First-principles data

Calculations on the I–vacancy complex in Pt [Fm-3m, no. 225] with PBEsol on rescaled r2SCAN geometries (remark: not checked against measurements; run without spin, though r2SCAN would give the crystal moments; the small cell strains the interstitial, raising its energy) yield a log10 of the vacancies per host atom needed to trap half of the I (100 °C) of -87.7, a log10 of the vacancies per host atom needed to trap half of the I (400 °C) of -48.8 and a log10 of the vacancies per host atom needed to trap half of the I (800 °C) of -30.8.